Calculated properties

According to GGA-PBEsol, a (11-20)-oriented surface of SnTi<sub>4</sub>C<sub>2</sub>P in P-6m2 (4.7 Å film) has a γ<sub>surf</sub> of 2.46 J m-2.
According to optB86b-vdW, a (11-20)-oriented surface of Ni<sub>2</sub>TaP<sub>2</sub> in P-3m1 (14.6 Å film) (remark: doubtful: it includes the strain energy of another functional's geometry) has a γ<sub>surf</sub> of 1.73 J m-2.
According to r²SCAN, a (1 0 0)-oriented surface of CaK<sub>2</sub>Br<sub>4</sub> in C2/m (12.2 Å film) has a γ<sub>surf</sub> of 0.15 J m-2.
According to PET-MAD-S 1.6 (machine-learned potential), a (1 0 0)-oriented surface of Ta<sub>2</sub>HfGe<sub>2</sub> in P4/mbm (3.5 Å film) has a γ<sub>surf</sub> of 2.42 J m-2.
According to r²SCAN, a (1 0 0)-oriented surface of Pd<sub>2</sub>SrP<sub>4</sub> in I4/mmm (6.9 Å film) has a γ<sub>surf</sub> of 0.58 J m-2.
According to SevenNet-l3i5 (machine-learned potential), a (11-20)-oriented surface of NiRuSrO<sub>6</sub> in P312 (10.0 Å film) has a γ<sub>surf</sub> of 0.71 J m-2.
At the LDA level, a (11-20)-oriented surface of Au<sub>2</sub>Ti<sub>2</sub>C in R-3m (10.6 Å film) (remark: doubtful: it includes the strain energy of another functional's geometry) shows a γ<sub>surf</sub> of 2.43 J m-2.
According to PET-OMat-S (machine-learned potential), a (0 0 1)-oriented surface of Nb<sub>2</sub>FeO<sub>6</sub> in C2/m (6.0 Å film) has a γ<sub>surf</sub> of 0.74 J m-2.
At the r²SCAN level, a (10-10)-oriented surface of BiMg<sub>5</sub> in R32 (8.0 Å film) shows a γ<sub>surf</sub> of 0.59 J m-2.
According to r²SCAN, the (010) surface of Lu2Si2O7 in P21/c (15.9 Å film) has a γ<sub>surf</sub> of 1.22 J m-2.
According to r²SCAN, the (001) surface of GeSiO4 in P-421m (5.6 Å film) has a γ<sub>surf</sub> of 1.10 J m-2.
At the optB88-vdW level, a (0 0 1)-oriented surface of AlZr<sub>4</sub> in I4/m (8.5 Å film) (remark: doubtful: it includes the strain energy of another functional's geometry) shows a γ<sub>surf</sub> of 1.73 J m-2.
According to GGA-PBEsol, a (1 0 1)-oriented surface of Ga<sub>2</sub>TiZr<sub>2</sub> in P4/mbm (9.9 Å film) has a γ<sub>surf</sub> of 2.12 J m-2.
According to HSE, a (1 1 0)-oriented surface of Ni<sub>2</sub>Zr<sub>2</sub>GeSb in I-42d (4.2 Å film) (remark: doubtful: it includes the strain energy of another functional's geometry) has a γ<sub>surf</sub> of 1.75 J m-2.
At the LDA level, a (0 0 1)-oriented surface of ScSbO<sub>4</sub> in P2<sub>1</sub>/c (5.3 Å film) (remark: doubtful: it includes the strain energy of another functional's geometry) shows a γ<sub>surf</sub> of 1.56 J m-2.
According to HSE, a (0 0 1)-oriented surface of Ru<sub>6</sub>Ta<sub>5</sub>Zr in P2/m (6.8 Å film) (remark: doubtful: it includes the strain energy of another functional's geometry) has a γ<sub>surf</sub> of 2.41 J m-2.
According to PET-OMat-S (machine-learned potential), a (1 0 0)-oriented surface of Zn<sub>3</sub>Pd in I4/mmm (9.2 Å film) has a γ<sub>surf</sub> of 1.13 J m-2.
At the r2SCAN-L level, a (0 0 1)-oriented surface of Ga<sub>2</sub>V<sub>2</sub>Nb in C2/m (14.5 Å film) (remark: doubtful: it includes the strain energy of another functional's geometry) shows a γ<sub>surf</sub> of 2.48 J m-2.
According to HSE, the (010) surface of Cs2SrPb2Se4 in C2/m (8.6 Å film) has a γ<sub>surf</sub> of 0.31 J m-2.
According to GGA-PBEsol, a (1 1 0)-oriented surface of InMgLi<sub>2</sub> in Fm-3m (9.4 Å film) has a γ<sub>surf</sub> of 0.73 J m-2.
According to HSE12, a (1 0 0)-oriented surface of ZnNiHf<sub>2</sub>N in P4/nmm (11.9 Å film) (remark: doubtful: it includes the strain energy of another functional's geometry) has a γ<sub>surf</sub> of 1.64 J m-2.
According to r²SCAN, the (110) surface of ScAgF4 in P21/c (9.7 Å film) has a γ<sub>surf</sub> of 0.50 J m-2.
According to GGA-PBEsol, a (1 1 0)-oriented surface of Ir<sub>5</sub>W<sub>4</sub>Ta in P4/mmm (3.9 Å film) has a γ<sub>surf</sub> of 3.47 J m-2.
According to GGA-PBEsol, the (110) surface of CuAlGe in F-43m (10.1 Å film) has a γ<sub>surf</sub> of 1.14 J m-2.
At the HSE level, a (0 1 0)-oriented surface of CdAg<sub>2</sub>SiS<sub>3</sub>Te in Cm (7.9 Å film) shows a γ<sub>surf</sub> of 0.28 J m-2.
At the mBEEF level, the (010) surface of LiCaBi in Pnma (11.7 Å film) (remark: doubtful: it includes the strain energy of another functional's geometry) shows a γ<sub>surf</sub> of 0.69 J m-2.
At the rev-vdW-DF2 level, a (1 0 0)-oriented surface of TaTi<sub>3</sub> in Imm2 (5.6 Å film) (remark: doubtful: it includes the strain energy of another functional's geometry) shows a γ<sub>surf</sub> of 2.23 J m-2.
According to r²SCAN, a (1 0 0)-oriented surface of Ni<sub>6</sub>PdPt<sub>2</sub> in P4<sub>2</sub>/mnm (3.8 Å film) has a γ<sub>surf</sub> of 2.23 J m-2.
According to r2SCAN+SOC, the (11-20) surface of Au2AgCuIn in R3m (8.9 Å film) (remark: doubtful: it includes the strain energy of another functional's geometry) has a γ<sub>surf</sub> of 0.62 J m-2.
According to r2SCAN+rVV10, a (1 0 0)-oriented surface of CoFeCaC<sub>2</sub> in I-4m2 (5.1 Å film) (remark: doubtful: it includes the strain energy of another functional's geometry) has a γ<sub>surf</sub> of 2.41 J m-2.
According to SevenNet-0+D3(BJ) (machine-learned potential), a (0 0 1)-oriented surface of CsC<sub>2</sub>N<sub>5</sub> in C2/c (15.0 Å film) has a γ<sub>surf</sub> of 0.12 J m-2.
According to r²SCAN, a (1 0 0)-oriented surface of CuAuZr in I4mm (6.8 Å film) has a γ<sub>surf</sub> of 1.93 J m-2.